First-principles data

With DFT-PBEsol, we obtain for Pb₄GeTe₅ [I4/mmm] (remark: doubtful) a directional harmonic mean hole mass ⟨1/mh*⟩⁻¹ of 0.090 m_e.